First-principles data

formula; theory; remark; result
a single Zn adatom at a B step (with a triangular microfacet) of Zn(0001); transition-state theory on RPBE with r2SCAN+rVV10's prefactor; "the same calculation in r2SCAN+rVV10 missed its lab check on barriers; only a scale, as the barrier is under 3 kT"; "step-down hop rate per path at 25 °C 6.2e+11 s⁻¹; step-down hop rate per path at 100 °C 6.5e+11 s⁻¹; step-down hop rate per path at 250 °C 6.9e+11 s⁻¹; step-down hop rate per path at 400 °C 7.2e+11 s⁻¹"
a single Zr adatom at a close-packed step of Pt(100); transition-state theory on r2SCAN+rVV10; "this method missed its lab check on barriers; the adatom is metastable, as it's lower once it enters or rearranges the surface; the program warned about an electronic state"; "step-down hop rate per path at 25 °C 6e-18 s⁻¹; step-down hop rate per path at 100 °C 5.5e-12 s⁻¹; step-down hop rate per path at 250 °C 3.4e-05 s⁻¹; step-down hop rate per path at 400 °C 0.20 s⁻¹"
a single Al adatom at a B step (with a triangular microfacet) of Au(111); transition-state theory on PBEsol with r2SCAN+rVV10's prefactor; "the same calculation in r2SCAN+rVV10 missed its lab check on barriers; the adatom is metastable, as it's lower once it enters or rearranges the surface"; "step-down hop rate per path at 25 °C 2.9e+07 s⁻¹; step-down hop rate per path at 100 °C 3.1e+08 s⁻¹; step-down hop rate per path at 250 °C 4.7e+09 s⁻¹; step-down hop rate per path at 400 °C 2.1e+10 s⁻¹"
single Ag atom adsorbed at an A-type, square-microfaceted step of Os(0001); transition-state theory on RPBE with r2SCAN+rVV10's prefactor; "the same calculation in r2SCAN+rVV10 missed its lab check on barriers; only a scale, as the barrier is under 3 kT"; "step-down hop rate per path at 250 °C 1.1e+11 s⁻¹; step-down hop rate per path at 400 °C 1.9e+11 s⁻¹"
single Fe atom adsorbed at an A-type, square-microfaceted step of Hf(0001); transition-state theory on PBEsol; "the same calculation in r2SCAN+rVV10 missed its lab check on barriers; functionals disagree on its spin; the prefactor is assumed, and may be tenfold off"; "step-down hop rate per path at 25 °C 1.6e+06 s⁻¹; step-down hop rate per path at 100 °C 3.5e+07 s⁻¹; step-down hop rate per path at 250 °C 1.2e+09 s⁻¹; step-down hop rate per path at 400 °C 8.3e+09 s⁻¹"
adsorbed Mg monomer at a type-B step (triangular microfacet) on Al(111); transition-state theory on r2SCAN+rVV10; "this method missed its lab check on barriers; only a scale, as the barrier is under 3 kT"; step-down hop rate per path at 400 °C 1.3e+11 s⁻¹